| Crystal | Symmetry | Method | Mean atomic volume [A^3/atom] |
|---|---|---|---|
| Fe₈Ti₅Ge₃ | Pm3̄m, cubic | DFT-r2SCAN | 12.0 |
| TaLiSi₂N₄ | P6₃/mmc, hexagonal | DFT-r2SCAN | 9.8 |